Within r2SCAN meta-GGA, a-Ge32S48Te20 (remark: a learned potential made the glass) is found to have a static dielectric constant of 10.6.
amorphous 72ZnO-15MgO-13SnO2 (mol%) was studied in r2SCAN meta-GGA (remark: a learned potential made the glass), where its static dielectric constant equals 12.8.
amorphous 91.3GeO2-8.7Al2O3 (mol%) was studied in r2SCAN meta-GGA (remark: a learned potential made the glass), where its static dielectric constant equals 6.30.
Within r2SCAN+rVV10, a-Sb33Ge7S50Se10 (remark: a learned potential made the glass) is found to have a density of 4.023 g/cm³, a Young's modulus of 20.2 GPa, a mean coordination of 2.53, a mean bond length of 2.471 Å and a formation energy of -0.214 eV/atom.
amorphous Fe46Ni41B13 was studied in r2SCAN meta-GGA (remark: a learned potential made the glass), where its density equals 7.967 g/cm³, its mean coordination equals 12.3, its mean bond length equals 2.476 Å and its formation energy equals 0.0104 eV/atom.
Within r2SCAN meta-GGA, a-B40Mo34W16Si10 (remark: a learned potential made the glass) is found to have a density of 9.811 g/cm³, a mean bond length of 2.532 Å and a formation energy of -0.0630 eV/atom.
Within r2SCAN with HSE06's shift, amorphous 94SiO2-6SrO (mol%) (remark: a learned potential made the glass) is found to have a calculated Tauc gap of 7.26 eV and a refractive index at 633 nm of 1.484.
a-Si0.61Y0.39O1.099N0.471 was studied in r2SCAN with HSE06's shift (remark: a learned potential made the glass), where its calculated Tauc gap equals 4.78 eV and its refractive index at 633 nm equals 1.872.